Si-N bond breaking by H2PO4⁻ (aqueous, SiO_xN_y cluster model Si(OSiH3)2(NH2)-NHSiH3), microsolvated by 3 extra waters, 1 mol/L etchant, associative route by ωB97M-V/C-PCM//B3LYP-D4 (remark: this method missed its lab check; the change with temperature is unreliable; probably overstates the barrier, as another protonated group would leave first; ωB97M-V's Si-N barriers are far below those from measured etch rates) -> log10 of the reaction rate per bond in 1/s from the Eyring equation at 80 °C with 1 M etchant 4.4, log10 of the reaction rate per bond in 1/s from the Eyring equation at 160 °C with 1 M etchant 3.9
aqueous H2O2 etch step on an oxidized Ti nitride surface (cluster TiF3-NH2, Ti-N bond broken, O-O bond kept), plus 3 explicit H2O, etchant conc. 1 M, route beginning with attachment of the incoming group to the metal by PBE0-D3(BJ)/SMD//B3LYP-D4 (remark: this method missed its lab check; the change with temperature is unreliable; the metal has fewer neighbors than in many solids, so may react far more easily than its film; the metal may hold too few waters; ωB97M-V's barriers on metals are below measured ones) -> log10 of the reaction rate per bond in 1/s from the Eyring equation at 80 °C with 1 M etchant 6.8
aqueous Si-Si bond oxidation with H2O2 as the oxidant in the SiF3-Si(SiH3)2GeH3 cluster used to model SiGe, 3 additional explicit water molecules, 1 M etchant, stepwise oxidation by PBE0-D3(BJ)/SMD//B3LYP-D4 (remark: this method missed its lab check; the change with temperature is unreliable) -> log10 of the reaction rate per bond in 1/s from the Eyring equation at 80 °C with 1 M etchant 4.9
HO2⁻ oxidation of the Si–C bond of the low-k organosilicate model cluster Si(OH)2F–CH3 in water, 3 additional explicit water molecules, 1 M etchant, stepwise oxidation by DLPNO-CCSD(T)/CBS//B3LYP-D4 plus ωB97M-V/SMD solvation (remark: this method missed its lab check; the change with temperature is unreliable) -> log10 of the reaction rate per bond in 1/s from the Eyring equation at 80 °C with 1 M etchant -2.7